r²SCAN+rVV10 predicts that adsorbed AlCl on bare Cu(111) (non-dissociative adsorption, θ = 1.14 nm⁻²) has a net Bader charge of the adsorbate of 0.95 e and a work function change upon adsorption of 0.22 eV.

r²SCAN+rVV10 gives AlMe2(OiPr) adsorbed on amorphous SiO2 with 4.1 OH per nm² (coverage 0.69 per nm², intact) (remark: one small patch, and a learned potential made the glass; the surface is metastable, as it has a lower form; at best metastable, as a reacted form is lower in r2SCAN+rVV10) a net Bader charge of the adsorbate of 0.05 e and a vacuum level shift ΔE_vac due to adsorption of -0.70 eV.

rev-vdW-DF2 gives CH3C(O)CC(CH3)O adsorbate on RuAl(100), Al-terminated a net Bader charge of the adsorbate of -1.81 e, a ΔWF on adsorption, 1.07 nm² per adsorbate of -0.15 eV and a top harmonic vibrational frequency of the adsorbed species of 3068 1/cm.

rev-vdW-DF2 predicts that atomic H adsorbed on Si-terminated tetragonal MoSi2(112) precovered with 4.0 N(CH3)2 per nm² (A = 1.24 nm²) has a net Bader charge of the adsorbate of -0.64 e, an adsorption-induced work function change of 0.05 eV and a top harmonic vibrational frequency of the adsorbed species of 1940 1/cm.

r²SCAN+rVV10 predicts that acetylacetone (enol) adsorbed on fluorinated rutile SnO2(110), with 4.7 terminal F and 4.7 bridging F per nm² (non-dissociative adsorption, θ = 0.78 nm⁻²) has a net Bader charge of the adsorbate of 0.20 e and a vacuum level shift ΔE_vac due to adsorption of -1.82 eV.

r²SCAN+rVV10 predicts that C2H6 adsorbate on the (110) face of fluorinated rutile TiO2, 5.2 terminal F/nm² and 5.2 bridging F/nm² (non-dissociative adsorption, θ = 0.87 nm⁻²) (remark: the surface is metastable, as it has a lower form) has a net Bader charge of the adsorbate of 0.02 e and a vacuum level shift ΔE_vac due to adsorption of -0.07 eV.

rev-vdW-DF2 predicts that Rh(CH3)(CO)2 adsorbed on Al/Rh-terminated RhAl(110) has a net Bader charge of the adsorbate of -1.05 e, a ΔWF on adsorption, 1.01 nm² per adsorbate of 0.33 eV and a top harmonic vibrational frequency of the adsorbed species of 3093 1/cm.

rev-vdW-DF2 gives Co(CO)3(NO) adsorbed on Si-terminated CoSi2(111) precovered with 2.7 O per nm² (A = 1.12 nm²) (remark: the surface itself rearranges) a net Bader charge of the adsorbate of -0.01 e, an adsorption-induced work function change of -0.19 eV and a top harmonic vibrational frequency of the adsorbed species of 2068 1/cm.

r²SCAN+rVV10 gives NF3 adsorbed on the amorphous HfO2 surface carrying 6.7 OH per square nanometre (non-dissociative adsorption, θ = 0.84 nm⁻²) (remark: one small patch, and a learned potential made the glass) a net Bader charge of the adsorbate of -0.03 e and a vacuum level shift ΔE_vac due to adsorption of -0.06 eV.

r²SCAN+rVV10 gives RuCp2 adsorbed on Ge(100)-(2×1), with one Cl on each dimer atom (non-dissociative adsorption, θ = 0.78 nm⁻²) (remark: the gap nearly closes, so it's sensitive to the cell and method) a net Bader charge of the adsorbate of 0.09 e and a vacuum level shift ΔE_vac due to adsorption of -0.41 eV.

r²SCAN+rVV10 predicts that BCl3 adsorbed on bare Ta(110) (coverage 0.81 per nm², intact) (remark: at best metastable, as a reacted form is lower in r2SCAN+rVV10) has a net Bader charge of the adsorbate of -1.15 e and a work function change upon adsorption of -0.49 eV.

rev-vdW-DF2 gives NH2 adsorbed on the (010) surface of NiSi with mixed Ni/Si termination (lattice parameters b < a < c) a net Bader charge of the adsorbate of -0.75 e, a ΔWF on adsorption, 1.16 nm² per adsorbate of -0.52 eV and a top harmonic vibrational frequency of the adsorbed species of 3357 1/cm.